{"compound": "RhAl5", "space_group": "I4/mcm, tetragonal", "system": "neutral V_Al (9-fold site), 48-atom cell, Al-rich growth conditions", "method": "optB88-vdW", "remark": "doubtful: it includes the strain energy of another functional's geometry", "formation energy E_f [eV]": 1.31}
{"compound": "KCaAs", "space_group": "P4/nmm, tetragonal", "system": "neutral K_i, 24 atoms per supercell, pure elements as reference", "method": "DFT-r2SCAN", "formation energy E_f [eV]": 1.40}
{"compound": "AlSeAt", "space_group": "C2/m, monoclinic", "system": "neutral At_i, 36 atoms per supercell, pure elements as reference", "method": "rVV10", "formation energy E_f [eV]": 1.48}
{"compound": "Sc2AsTe", "space_group": "P63/mmc", "system": "neutral As interstitial, 32-atom cell, from the pure elements", "method": "DFT-r2SCAN", "formation energy E_f [eV]": 3.73}
{"compound": "CsIn3", "space_group": "F222, orthorhombic", "system": "neutral V_In (6-fold site), 24-atom cell, In-rich growth conditions", "method": "DFT-r2SCAN", "remark": "doubtful: a label or description may not fit the structure that was computed", "formation energy E_f [eV]": 1.34}
{"compound": "Sc6Sn2O", "space_group": "P-3m1, trigonal", "system": "neutral H_i, 27 atoms per supercell, pure elements as reference", "method": "SCAN", "remark": "doubtful: it includes the strain energy of another functional's geometry", "formation energy E_f [eV]": -0.73}
{"compound": "Ba2Al7Ge", "space_group": "P-4m2, tetragonal", "system": "neutral C_i, 40 atoms per supercell, pure elements as reference", "method": "DFT-r2SCAN", "formation energy E_f [eV]": 0.92}
{"compound": "SnGe3", "space_group": "I-42d", "system": "neutral Ge vacancy (next to 2 Ge and 2 Sn), 32-atom cell, Ge-rich", "method": "PET-OMat-S (machine-learned potential)", "formation energy E_f [eV]": 1.78}
{"compound": "SnSi7C2", "space_group": "Cm, monoclinic", "system": "neutral V_Si (site 4 of 7), 30 atoms per supercell, pure elements as reference", "method": "DFT-PBEsol", "remark": "doubtful: a missing or small moment may come from starting with too little spin, or none", "formation energy E_f [eV]": 3.29}
{"compound": "MgPt2Ni", "space_group": "P4/mmm, tetragonal", "system": "neutral Ni_Pt, 32 atoms per supercell, pure elements as reference", "method": "DFT-PBEsol", "formation energy E_f [eV]": 0.82}
{"compound": "TaVMo8Si6", "space_group": "C2, monoclinic", "system": "neutral v_Si (next to 8 Mo and 2 Si), 32 atoms per supercell, pure elements as reference", "method": "PET-OMat-S (machine-learned potential)", "formation energy E_f [eV]": 2.33}
{"compound": "Pd6InSb", "space_group": "P-6m2", "system": "neutral Pd vacancy (site 1 of 2), 24-atom cell, from the pure elements", "method": "DFT-PBEsol", "formation energy E_f [eV]": 1.08}